At the HSE06 level, C substituting for O close to the interface between amorphous Al2O3 and bixbyite In2O3(001) (at a depth of 6.2 Å from interface 1 in bixbyite In2O3) (remark: one site in one model; a metastable level; includes a wider rearrangement of the stack; this method missed its lab check) shows a charge-transition level (+3/+2) above the valence band edge of bixbyite In2O3 of 2.28 eV.